compound, space group, case, theory, remark, result
interstitial N2 molecule in a-InGaZnO of composition In:Ga:Zn = 2:2:1, -, "EF = E_CBM, with respect to N2(g), site bordering a void, geometry at charge 0: N2 molecule, one N with d(N–In) = 2.61 Å, the other without metal bonds", DD-PBE0, a learned potential made the glass; not checked against measurements; without dispersion; one site in one model, E^f (q = 0) 1.80 eV
OH-terminated m-HfO2(001) (7.6 bridging OH nm⁻²), -, "C atom (in C6H16HfN2; bonded to 3 H and C; one of 2 alike) of the adsorbed product of the step O-H* + O-Hf(NEtMe)3* → (O)2Hf(NEtMe)2* + HNEtMe (earlier: Hf(NEtMe)4 binds at O-H and loses NEtMe as HNEtMe), 0.95 nm⁻² coverage", HSE06 ΔSCF on r2SCAN+rVV10 geometries, "its lab check passed, but had no case like this; the product may have lower forms", C 1s XPS binding energy referred to the vacuum level of the surface before adsorption and calibrated to a single measured peak 289.58 eV
reaction 6 Al(N(CH3)2)3(g) + 1/2 [ScI3]2(g) → Al3Sc(s) + 3 AlI(g) + 18 CH3NCH2(g) + 9 H2(g), -, -, r2SCAN+rVV10//rev-vdW-DF2, "this method missed its lab check, putting depositions too far uphill", "ΔE_elec of reaction 34.39 eV; Gibbs reaction energy at 200 °C, all gases at 1 bar each 14.15 eV; Gibbs reaction energy at 300 °C, all gases at 1 bar each 10.63 eV; Gibbs reaction energy at 400 °C, all gases at 1 bar each 7.08 eV"
C substituting for Si at the (114)[1-10] symmetric tilt grain boundary in C11b WSi2, -, one solute atom per 0.82 nm², DFT (r2SCAN), not checked against measurements, "Rice-Wang strengthening energy per solute atom (positive = strengthening, negative = embrittling), solute left at its as-cleaved site 0.75 eV; W_sep(segregated) − W_sep(clean), as-cleaved solute position 0.15 J m-2; FS segregation energy of the solute from a substitutional site in bulk WSi2, solute remaining at the site exposed by cleavage (negative = bound) -1.78 eV"
dissociation of gaseous PH(CF3)⁻ into PH⁻ and CF3, -, -, ωB97M-V//ωB97X-D3(BJ), not checked against measurements, ΔE_diss(0 K) 4.01 eV
gaseous AsO2Cl⁻, -, "doublet, anion of: chlorodioxoarsenic", ωB97X-D3(BJ), -, "harm. freq. (mode 1/6, ascending) 191 cm-1; harm. freq. (mode 2/6, ascending) 222 cm-1; harm. freq. (mode 3/6, ascending) 306 cm-1; harm. freq. (mode 4/6, ascending) 324 cm-1; harm. freq. (mode 5/6, ascending) 887 cm-1; harm. freq. (mode 6/6, ascending) 911 cm-1"
"initially bare rutile TiO2(110), after replacing 1.7 O per nm² by 2 F each", -, 1.15 nm² cell, r2SCAN+rVV10, "a rebuilt layer, which a real surface needn't reach; sensitive to the slab's thickness", "mean net atomic charge (Bader) before modification, surface Ti that gains 1 added F neighbors 2.33 e; post-modification mean Bader charge of surface Ti bound to 1 added F 2.38 e; starting mean length of the surviving Ti–O back bonds at surface Ti to which 1 added F will be bonded 1.980 Å; mean bond distance from surface Ti carrying 1 added F to its back-bonded O neighbours, intact bonds, after modification 1.966 Å"
the reaction SiBr2Cl2* → SiBrCl2* + Br* on Si-terminated Mo5Si3(110), -, -, RPBE//rev-vdW-DF2, DFT didn't follow the whole path, apparent activation energy relative to the gas-phase reactant 0.95 eV
β-Si3N4, P63/m, "P migration by the interstitial mechanism, path: the lowest for long-range travel along one line, charge +1", DFT (PBEsol), a rival form or path lies close; not checked against measurements, "lowest principal value of the elastic dipole difference, saddle point minus orientation-averaged ground state (positive = expansive) -3.1 eV; middle eigenvalue of ΔP = P_saddle − ⟨P_ground state⟩, with ⟨ ⟩ the average over orientations (positive for lattice expansion) -2.7 eV; largest principal value of the saddle-point elastic dipole tensor relative to the orientationally averaged ground-state dipole tensor (positive for lattice expansion) 0.9 eV"
non-crystalline SiO2 with 4.1 surface OH groups per square nanometer, -, "reaction [C4H7O2]* + Mo(CO)6 → [C4H7O2]Mo(CO)5* + CO at a full inhibitor layer of butanoic acid (bound by nPrCOOH + OH* → C4H7O2* + H2O; 3.4 per nm²), slab cell with a surface area of 1.45 nm²", optB88-vdW//r2SCAN+rVV10, not checked against measurements; one patch of a glass that a learned potential made; the slab has a lower form, reaction energy from the separated reactants to the adsorbed products 0.06 eV
a free-standing (100) film of 6 cation layers cut from antipolar orthorhombic (Pbca) Hf0.5Zr0.5O2, -, "indexed on a 10.0 × 5.2 × 5.1 Å cell, Hf and Zr in alternate planes, at +1.5% biaxial strain, bare", r2SCAN+rVV10, not checked against measurements; the k-mesh can miss a band edge, "electron affinity from the bulk CBM, averaged over both surfaces 3.49 eV"
pristine Ir(111), -, "Cl atom (bonded to 3 Ir of the surface) of reacted InCl3 (split into Cl2In (on Ir) and Cl (on Ir)), 0.98 nm⁻² coverage", r2SCAN ΔSCF on r2SCAN+rVV10 geometries, not checked against measurements; other products may be lower, "Cl 2p3/2 binding energy shift relative to Cl bonded to In in gas-phase InCl3 (work function of the adsorbate-free surface added) -1.64 eV; ΔBE_initial(Cl 2p3/2) vs. Cl bonded to In in InCl3(g), with Φ of the adsorbate-free surface added 1.71 eV; final-state contribution to the Cl 2p3/2 core-level shift relative to Cl bonded to In in gas-phase InCl3, with the work function of the adsorbate-free surface added -3.35 eV"
gas-phase ion-pair formation e⁻ + GaMeCl → GaMe⁺ + Cl⁻ + e⁻, -, -, CCSD(T)//ωB97X-D3(BJ), not checked against measurements, thermodynamic threshold (T = 0 K) 7.22 eV
amorphous Al2O3 (7.2 F nm⁻²), -, "ligand transfer F* + Hacac → acac* + HF, which hands acac to a top Al atom (originally bonded to 2 O and 2 F), A = 1.11 nm² per surface cell", RPBE//r2SCAN+rVV10, "not checked against measurements; one patch of a glass that a learned potential made; the surface is metastable, as it has a lower form", "E_ads of the reactant prior to reaction (more negative = stronger binding) -0.91 eV; ΔE (separated reactants → separated products) 0.04 eV; reaction energy from the separated reactants to the adsorbed products, before desorption 0.47 eV; E_des(product) -0.43 eV; ΔEr between separated reactants and separated products, surface in its lowest-lying structure found 0.20 eV"
RuAl, Pm-3m, "Mg on Al's site, rich limits set by the pure elements or spontaneous vacancies, ignoring other compounds", optB86b-vdW on r2SCAN geometries, not checked against measurements, "Mg impurity formation energy in the Ru-rich limit, referenced to bulk Mg 0.50 eV; Mg impurity formation energy in the Al-rich limit, referenced to bulk Mg 1.76 eV"
HF attack on a TaO(OH)2-OTaO(OH)2 cluster representing Ta2O5 with Ta–O bond rupture in aqueous medium, -, "3 additional explicit water molecules, 1 M etchant, alternative to the lowest pathway found, incoming group binds to the metal first", PBE0-D3(BJ)/SMD//B3LYP-D4, "this method missed its lab check; the metal has fewer neighbors than in many solids, so may react far more easily than its film; the metal may hold too few waters; ωB97M-V's barriers on metals are below measured ones; forms with a further bridge, which can be much lower, were left out", "ΔG‡(25 °C, largest rise from reactants or any earlier minimum) 85.4 kJ/mol"
interstitial O2 in a-InGaZnO4, -, "at a site next to a void, relaxing in charge state 0 to triplet O2 with one O–In bond of 2.62 Å and the other O not bonded to any metal", hybrid DFT (HSE06), "a learned potential made the glass; not checked against measurements, and a related check on crystals missed; one site in one model", (0/−1) acceptor level below the conduction band 0.64 eV
gas-phase DEA reaction PO2I + e⁻ → POI + O⁻, -, -, CCSD(T)//ωB97X-D3(BJ), not checked against measurements, thermodynamic threshold (T = 0 K) 3.60 eV
CO overlayer on Co(0001), -, lateral cell area: 0.85 nm², optB88-vdW//rev-vdW-DF2, "not checked against measurements; a forced packing, past saturation", average adsorption energy per adsorbate at a coverage of 15.3 nm⁻² (negative if bound) -1.27 eV
the reaction CH3C(C)CHC(CH)CH3* → CH3C(CH)CHC(C)CH2* + H* on Ru(10-15), -, -, optB88-vdW//rev-vdW-DF2, the same calculation in rev-vdW-DF2 missed its lab check, forward activation barrier from the adsorbed reactant 0.12 eV
gas-phase reaction Al(CH3CH(CH2)CH3)2(EtCp) → Al(CH3CH(CH2)CH3)(EtCp)(CH3) + CH3CHCH2, -, -, RPBE//PBE0-D3(BJ), not checked against measurements, ΔHr(T = 298 K) 35.1 kJ/mol
gas-phase dissociative electron attachment e⁻ + SnEt2Cl → SnEt2 + Cl⁻, -, -, ωB97M-V//ωB97X-D3(BJ), not checked against measurements, thermodynamic threshold (T = 0 K) -0.49 eV
amorphous In-Ga-Zn oxide (In:Ga:Zn = 3:1:1), -, "O atom (bonded to 2 In and 1 Zn; 3.11 Å from the defect) at interstitial H (charge -1; as a hydroxyl; nearest metals Ga at 2.4 Å, Zn at 2.7 Å, Ga at 2.8 Å, Zn at 2.8 Å and Zn at 3.0 Å)", DFT (r2SCAN), "not checked against measurements; a learned potential made the glass; it may ionize in a larger cell; metals trap two of the electrons, and in HSE06 such forms are almost never as stable as charge +1; includes a lasting rearrangement of the glass; without the cell's charged background, about 0.2 eV higher per unit of positive charge; with the core hole its sign may differ", initial-state ΔBE(O 1s) vs. the O mean in the defect-free film -0.61 eV; initial-state O 1s core-level binding energy shift relative to the same atom in the defect-free structure -0.28 eV
gas-phase dissociative ionization e⁻ + Ni(CO)2(NCMe) → Ni(CO)(NCMe) + CO⁺ + 2 e⁻, -, NCMe: acetonitrile, r2SCAN-D4//ωB97X-D3(BJ), not checked against measurements, thermodynamic threshold (T = 0 K) 15.43 eV
amorphous In-Ga-O with In:Ga = 3:1, -, "O atom (neighbours In at 2.12 Å (which has 5 O), In at 2.16 Å (5 O), In at 2.27 Å (5 O), In at 2.34 Å (4 O); 3.14 Å from the defect) at an O vacancy holding one H (charge -1; as H on metal; the missing O was bonded to 4 In; nearest metals Ga at 1.6 Å, In at 2.2 Å, In at 2.3 Å, In at 2.6 Å and In at 3.7 Å)", r2SCAN ΔSCF, "not checked against measurements; a learned potential made the glass; it may ionize in a larger cell; metals trap two of the electrons, and in HSE06 such forms are almost never as stable as charge +1; without the cell's charged background, about 0.2 eV higher per unit of positive charge", core-electron binding energy shift ΔCEBE of O 1s from the O mean in the defect-free film 0.08 eV
gas-phase silylation reaction NbCl5 + SiHCl3 → Nb(SiCl3)Cl4 + HCl, -, -, transition-state theory with Eckart tunneling on ωB97M-V//ωB97X-D3(BJ), not checked against measurements, "log10 k at 100 °C (high-pressure limit, k in cm³ molecule⁻¹ s⁻¹) -34.3; log10 k at 200 °C (high-pressure limit, k in cm³ molecule⁻¹ s⁻¹) -30.2; log10 k at 300 °C (high-pressure limit, k in cm³ molecule⁻¹ s⁻¹) -27.5; log10 k at 400 °C (high-pressure limit, k in cm³ molecule⁻¹ s⁻¹) -25.6"
non-crystalline In–Ga–Zn oxide with [In]:[Ga]:[Zn] = 1:1:4, -, "O atom (bonded to 1 In, 2 Ga and 1 Zn; 3.01 Å from the defect) at an O vacancy holding one H (charge +1; as H on metal; the missing O was bonded to 1 Ga and 3 Zn; nearest metals Ga at 1.7 Å, Zn at 1.9 Å, Zn at 2.5 Å, Zn at 2.6 Å and Zn at 3.2 Å)", LAK on r2SCAN geometries, such values missed their lab check; a learned potential made the glass; includes a lasting rearrangement of the glass, ¹⁷O quadrupole coupling constant (C_Q) 1.32 MHz
an isolated pair of neutral V and Fe atoms, -, "lowest electronic state found, spin-unrestricted", scalar-relativistic r2SCAN, -, net number of unpaired electrons at 1.1 Å 1; net number of unpaired electrons at 1.2 Å 1; net number of unpaired electrons at 1.3 Å 1; net number of unpaired electrons at 1.4 Å 1
[TiF(OH)(H2O)4]²⁺(aq) ⇌ [TiOF(H2O)4]⁺(aq) + H⁺(aq), -, -, PBE0-D3(BJ)/SMD//B3LYP-D4 with 12 explicit outer waters, the same calculation in ωB97M-V/SMD missed its lab check; the method's mean absolute error on like measurements is 2.2 log units; a structure keeps a stray imaginary mode, pKa (25 °C) 0.0
SiHI2 adsorbed on Ni/Si-terminated NiSi(111) precovered with 1.9 (Cp) per nm², -, 1.54 nm² cell, r2SCAN+rVV10//rev-vdW-DF2, the same calculation in rev-vdW-DF2 missed its lab check on clean surfaces, "formation energy E_f with respect to gaseous HI, SiH4 and H2 -3.05 eV"
BN, "F-43m, #216", "Ti dopant on a B site (TiB), charge +1, atom: N with 3 B at 1.55 Å and 1 Ti at 1.81 Å, 1.8 Å from the defect", r2SCAN ΔSCF, such values missed their lab check, N 1s XPS chemical shift relative to the defect-free host 0.23 eV; initial-state N 1s binding-energy shift with respect to the pristine crystal 0.53 eV; final-state relaxation contribution to the N 1s BE shift from the perfect-lattice value -0.30 eV
gas-phase reaction WO2(OtBu)2 → WO2(OtBu) + OtBu, -, -, a collision-limit estimate on CCSD(T)//PBE0-D3(BJ), not checked against measurements, log₁₀ of the upper-bound high-pressure-limit rate coefficient in s⁻¹ at 200 °C -30.5; log₁₀ of the upper-bound high-pressure-limit rate coefficient in s⁻¹ at 300 °C -21.5; log₁₀ of the upper-bound high-pressure-limit rate coefficient in s⁻¹ at 400 °C -15.2